Computed values

At the r²SCAN+rVV10 level, NaTaN₂ (Fd3̄m, #227) shows a mass density of 8.50 g/cc, an energy relative to the most stable decomposition products of 60 meV atom⁻¹ and an E_coh per atom of 5.87 eV atom⁻¹.